Computed values

Q: What does HSE06 give for Bi3SbTe6 in R-3m?
A: The theoretical Eg is 0.71 eV.

Q: What does r2SCAN+rVV10 give for CsLiPt8Cd2In13 in P4/nmm?
A: The formation energy per atom is -0.52 eV/atom.